Computed values

Crystal	System	Theory	Remark	Energy of the transition state less that on the clean surface, both relative to the gas [eV]
reaction Ru(CH3)Cp(CO)2* → Ru(CH3)(CO)2* + (Cp)* on Ru(0001) precovered with 10.1 O per nm²	periodic surface cell of 1.59 square nanometres	optB88-vdW//rev-vdW-DF2	the same calculation in rev-vdW-DF2 missed its lab check on clean surfaces' barriers; DFT didn't follow the whole path; the clean surface's value is doubtful; it binds differently on the clean surface	2.65